First-principles data

Compound, Symmetry, Method, Remark, Formation energy [eV/atom]
La2Ni2O3N, Fmmm, DFT-r2SCAN, -, -2.0
AgBSe₂, I4̄2d, r²SCAN+SOC, doubtful: it includes the strain energy of another functional's geometry, -0.1
BiAg₂SbSe₄, P2/m, r²SCAN+D3(BJ), doubtful: it includes the strain energy of another functional's geometry, -0.3
BaCaCuAg, Amm2, DFT-HSE06, doubtful: it includes the strain energy of another functional's geometry, -0.1